crystal	space group	system	theory	remark	result
aqueous cleavage of the Si-Br bond of Si(SiH3)3-Br (a cluster model of silicon after a halogen's etch) by HO2⁻ (keeping its O-O bond)	-	3 additional explicit H₂O, etchant at 1 mol L⁻¹, associative reaction path	ωB97M-V/SMD//B3LYP-D4	this method missed its lab check; rough, as its top isn't a saddle	gas-phase electronic energy component of the Gibbs free energy of activation at 25 °C -80.0 kJ mol⁻¹; continuum solvation contribution to the Gibbs energy of activation at 25 °C 53.3 kJ mol⁻¹; ZPE correction to the activation free energy at 25 °C 7.0 kJ mol⁻¹; thermal enthalpy contribution to the Gibbs free energy of activation at 25 °C 2.4 kJ mol⁻¹; entropy term (-TΔS) of the free energy barrier at 25 °C 48.3 kJ mol⁻¹
amorphous In-Ga oxide (In:Ga = 3:1)	-	O atom (bonded to 4 In at 2.11 to 2.60 Å), defect-free, quenched sample 2	LAK on r²SCAN geometries	such values missed their lab check; a learned potential made the glass	C_Q(¹⁷O) 2.35 MHz
molybdenum	Im-3m, no. 229	unsupported (100) film with a thickness of 3.94 nm, made, 25 monolayers	DFT-r2SCAN	not checked against measurements	energy ΔE above the bulk crystalline phase (T = 0 K) 0.174 eV per atom; excess energy normalized by the nominal surface area at 0 K 3.51 J m-2
clean Si(100)-p(2×2) with buckled dimers	-	O atom (bonded to C; 4.3 Å above the adsorbate-free surface's top heavy atom; one of 3 alike) of intact adsorbed W(CO)6, adsorbed at a surface density of 0.85 × 10¹⁴ per cm²	PBEsol ΔSCF on r²SCAN+rVV10 geometries	its lab check passed, but had no case like this; at best metastable, as a reacted form is lower; less sure, as electrons probably drifted into a level that the hole pulls down	O 1s XPS binding energy referred to the vacuum level of the surface before adsorption and calibrated to a single measured peak 538.47 eV
a-InGaZnO4 at a low density of 5.53 g/cm³	-	O atom (bonded to 2 In and 1 Ga; 2.98 Å from the defect) at an O vacancy (charge 0; the missing O was bonded to 2 In and 1 Ga; nearest metals In at 1.5 Å, In at 2.0 Å, Ga at 2.9 Å, Ga at 3.2 Å and In at 3.2 Å)	LAK on r²SCAN geometries	such values missed their lab check; a learned potential made the glass	C_Q(¹⁷O) 5.28 MHz
amorphous multicomponent oxide with In, Ga and Zn cations in a mole ratio of 2:3:1	-	O atom (bonded to 1 In, 2 Ga and 1 Zn; to 1 In and 2 Ga without the defect; 3.86 Å from the defect) at interstitial H (charge -1; as H on metal; nearest metals Zn at 1.6 Å, Ga at 1.9 Å, Zn at 2.3 Å, Ga at 2.8 Å and Ga at 3.0 Å)	HSE06 on r²SCAN geometries	such values missed their lab check; a learned potential made the glass; usually not the lowest form at this charge; the sign means little, as η is near 1	C_Q(¹⁷O) 2.41 MHz
unpassivated MgO(100) surface	-	etch step *MgBr + HBr(g) → *MgBr-Br + H (on 1 O) (HBr splitting its H-Br bond; once the site has reacted with 1 HBr), 1.41 nm² slab model	RPBE//r²SCAN+rVV10	not checked against measurements	pre-reaction adsorption energy (negative = favorable) -0.28 eV
beta-silicon nitride	-	missing nitrogen atom, defect charge -2, S = 1/2, N position (3 × Si, d_avg = 1.74 Å), ~Cs point symmetry	r²SCAN on HSE06 geometries	-	summed spin population Σρ(N) 0.29 electrons; summed spin population Σρ(Si) 0.71 electrons
Σ51 (551)[1-10] symmetric tilt grain boundary in rock-salt TiC	-	-	DFT-r2SCAN	-	radius of the largest sphere that contains no nucleus 2.07 Å
reaction Ti(NH2)(Cp)* → Ti(Cp)* + NH2* on N/Ti-terminated TiN(100)	-	-	rev-vdW-DF2	this method puts whole depositions too far uphill	reaction energy with each species adsorbed separately 1.72 eV
amorphous In-Ga-Zn oxide (In:Ga:Zn = 2:1:1)	-	O atom (bonded to 1 In and 2 Ga; 3.49 Å from the defect) at an O vacancy (charge 0; the missing O was bonded to 1 In, 1 Ga and 1 Zn; nearest metals Ga at 1.5 Å, In at 1.9 Å, Zn at 2.5 Å, Ga at 3.4 Å and Zn at 3.5 Å)	LAK on r²SCAN geometries	such values missed their lab check; a learned potential made the glass	C_Q(¹⁷O) 4.72 MHz
HfO2 in the tetragonal P42/nmc structure with Ba replacing 3.12% of the cations, charge-balanced by vacancies on 1.56% of the O sites	-	coherent with the (001) plane of the polar phase at -2% biaxial strain, in its own most stable orientation, one SQS supercell (Hf31BaO63)	HSE06 on r²SCAN+rVV10 geometries	the same calculation in r2SCAN+rVV10 missed its lab check; the tetragonal cell is distorted, and is tetragonal only on average	energy difference from the polar Pca2_1 film, E − E_film(Pca2_1) 49.3 meV per formula unit